Computed values

amorphous In-Zn-O with In:Zn = 5:1, O atom (bonded to 3 In at 2.04 to 2.14 Å), pristine, quenched model 1
functional: DFT (r2SCAN)
remark: such values missed their lab check; a learned potential made the glass
nuclear quadrupole coupling constant C_Q of ¹⁷O: 4.73 MHz
asymmetry parameter η of the electric field gradient tensor: 0.80

amorphous In-Zn oxide (In:Zn = 2:1), O atom (neighbours Zn at 2.01 Å (which has 4 O), In at 2.11 Å (5 O), In at 2.20 Å (5 O), In at 2.32 Å (4 O); 3.29 Å from the defect) at an O vacancy (charge 0; the missing O was bonded to 3 In; nearest metals In at 1.4 Å, In at 2.1 Å, In at 2.4 Å, In at 3.3 Å and In at 3.3 Å)
functional: HSE06 on r²SCAN geometries
remark: such values missed their lab check; a learned potential made the glass; the sign means little, as η is near 1
nuclear quadrupole coupling constant C_Q of ¹⁷O: 1.66 MHz
asymmetry parameter η of the electric field gradient tensor: 0.99